DFT results

* CaYS2 [P63/mmc], Zr substituting for Ca, 1 in 8: DFT-HSE06 (remark: doubtful: the average over energy may be far from the value at the Fermi level itself, and can even change the other way) DOS within ~0.4 eV of E_F 0.302 states/eV per atom
* Sr2Ir3AuGa4 [C222], Al substituting for Ga (site 1 of 3), 1 in 12: DFT-r2SCAN DOS within ~0.4 eV of E_F 0.451 states/eV per atom
* barium magnesium gold germanide (Ba2MgAu3Ge4) [P-4m2], Ga_Ge center (site 1 of 3), 1 out of 16: DFT-PBEsol DOS within ~0.4 eV of E_F 0.378 states/eV per atom
* RuPt2Al4 intermetallic [R-3m]: DFT-HSE06 DOS within ~0.4 eV of E_F 0.226 states/eV per atom
* TiCuAl6 intermetallic [P4/mmm]: AM05 DOS within ~0.4 eV of E_F 0.514 states/eV per atom
* strontium rhodium copper antimonide (Sr2Rh4CuSb3) [P-4m2], neutral Vac_Sr center, 30-atom supercell: HISS DOS within ~0.4 eV of E_F 0.454 states/eV per atom
* Co13Ni3 [Amm2], neutral Co vacancy (site 6 of 7), 32-atom cell: DFT-r2SCAN DOS within ~0.4 eV of E_F 0.818 states/eV per atom, electron spin polarization in an energy window around E_F -68.23 %, total spin magnetic moment of the cell 49.42 Bohr magnetons, max. atomic spin moment m_s 1.988 Bohr magnetons
* Zr6AuSn2 [P31m]: DFT-PBEsol DOS within ~0.4 eV of E_F 0.974 states/eV per atom